Computed values

SrCr$_2$VO$_6$ (Cmc2$_1$) by r²SCAN+U => magnetic moment per atom 0.00 Bohr magnetons per atom